{"compound": "Ni2AuSn4", "space_group": "R-3m", "system": "(10-11) surface, 10.9 Å film", "method": "r²SCAN", "density of states within about 0.2 eV of the Fermi energy [states/eV per atom]": 0.355}
{"compound": "AuAg2SiSe4", "space_group": "I-42m", "system": "Al substituting for Si, 1 in 4", "method": "BLYP", "density of states within about 0.4 eV of the Fermi energy [states/eV per atom]": 0.507}
{"compound": "magnesium cadmium mercury telluride (MgCd3Hg4Te8)", "space_group": "Pmm2", "method": "revPBE0", "calculated widest gap in the density of states around EF [eV]": 1.276, "calculated energy of the lowest unoccupied state relative to the highest occupied state [eV]": 1.276}
{"compound": "HfAuAl", "space_group": "P-62m", "system": "(10-10) surface, 17.5 Å film", "method": "r²SCAN", "density of states within about 0.2 eV of the Fermi energy [states/eV per atom]": 0.469}
{"compound": "alpha-UB2C", "system": "(001) face, d_slab = 4.1 Å", "method": "SG4", "work function Φ [eV]": 4.35}
{"compound": "AuSnBi intermetallic", "space_group": "F-43m", "system": "neutral Bi_Au, supercell of 24 atoms", "method": "r²SCAN+SOC", "density of states within about 0.4 eV of the Fermi energy [states/eV per atom]": 0.378}
{"compound": "ScHfZrTi5 intermetallic", "space_group": "Amm2", "method": "MACE-MPA-0 (machine-learned potential)", "incompressibility [GPa]": 105}
{"compound": "TiNbRu3Al", "space_group": "Amm2", "system": "(010) surface, 8.6 Å film", "method": "rMS-RPBEl", "density of states within about 0.2 eV of the Fermi energy [states/eV per atom]": 0.671}
{"compound": "K2NaInSb2", "space_group": "Cmce", "system": "neutral Sb vacancy (4-fold site), 24-atom cell", "method": "PBEsol", "calculated energy of the lowest unoccupied state relative to the highest occupied state [eV]": 0.000}
{"compound": "CaS2O6", "system": "ultrathin sheet", "method": "PBEsol", "ionisation energy [eV]": 8.27}
{"compound": "iron palladium antimonide (FePd5Sb)", "space_group": "P4/mmm", "system": "neutral Fe_Pd (10-fold site), supercell of 28 atoms", "method": "r²SCAN", "density of states within about 0.4 eV of the Fermi energy [states/eV per atom]": 0.429, "spin polarization ratio near the Fermi energy [%]": 1.24, "net spin magnetization integrated over the cell [μ_B]": 2.062, "largest on-site spin moment [μ_B]": 3.698}
{"compound": "Ge15Si", "space_group": "P1", "system": "neutral V_Ge (site 11 of 15), germanium-rich, 32 atoms/cell", "method": "PET-MAD-S 1.6 (machine-learned potential)", "formation enthalpy [eV]": 2.54}
{"compound": "Ta3WCo8 intermetallic", "space_group": "P3m1", "system": "Ti_Ta (next to 12 Co, 1 Ta and 3 W), 1-in-9 replacement", "method": "r²SCAN", "unit cell dimension a [Å]": 4.685, "lattice parameter c [Å]": 7.661, "doped-site bond distance d_avg, averaged over the 16 nearest neighbours [Å]": 2.764, "volumetric strain based on volume per atom [%]": -0.322}
{"compound": "Sb2Te2SeS", "space_group": "P-1", "method": "r²SCAN", "remark": "doubtful: this method may have relaxed the cell to another structure than the given one", "incompressibility [GPa]": 11}
{"compound": "Pt2NiCuAl6", "space_group": "P3m1", "system": "(11-20) surface, 8.3 Å film", "method": "HSE06", "work function Φ [eV]": 4.84}
{"compound": "Hf2Pt9Pd intermetallic", "space_group": "P4/mmm", "system": "neutral Pd_Hf, 24-atom simulation cell, with respect to the elemental phases", "method": "r²SCAN", "remark": "doubtful", "formation enthalpy [eV]": 4.68}
{"compound": "Sr2Sn intermetallic", "system": "slab cut parallel to the (001) plane, thickness ~10 Å, Ba replacing the outermost Sr atoms", "method": "HSE06", "ionisation energy [eV]": 2.34}
{"compound": "lanthanum bromide (LaBr2)", "system": "ultrathin sheet", "method": "PBEsol", "work function Φ [eV]": 4.04}
{"compound": "indium gallium aluminum selenide (InGaAl4Se6)", "space_group": "Cm", "method": "MS0", "harmonic average of the effective mass of holes over crystal directions [m0]": 1.543}
{"compound": "hafnium zirconium oxide (Hf3ZrO8)", "space_group": "C2/m", "system": "vanadium substituting for Hf (site 1 of 2), 1-in-12 replacement", "method": "r²SCAN+D3(BJ)", "net spin magnetization integrated over the cell [μ_B]": 1, "largest on-site spin moment [μ_B]": 0.880}
{"compound": "magnesium ruthenium iridium germanide (MgRuIrGe)", "space_group": "F-43m", "method": "PBEsol", "C44 [GPa]": 92.63, "ν (Hill average)": 0.301, "speed of sound (longitudinal, polycrystalline) [km s⁻¹]": 5.369, "transverse sound velocity vt of the polycrystalline aggregate [km s⁻¹]": 2.864, "Debye characteristic temperature from elastic data [K]": 397.2}
{"compound": "ScSi2TaO8", "space_group": "I-4", "system": "Zr_Sc, 1-in-4 replacement", "method": "r²SCAN", "net spin magnetization integrated over the cell [μ_B]": 1, "largest on-site spin moment [μ_B]": 0.138}
{"compound": "MnCoPtGa intermetallic", "space_group": "F-43m", "method": "HSEsol", "density of states within about 0.2 eV of the Fermi energy [states/eV per atom]": 0.241, "spin polarization ratio near the Fermi energy [%]": 10.29, "largest on-site spin moment [μ_B]": 3.908}
{"compound": "lead telluride (PbTe2)", "space_group": "Pa-3", "system": "(001) face, d_slab = 7.6 Å", "method": "HSE06", "calculated band gap Eg [eV]": 1.42}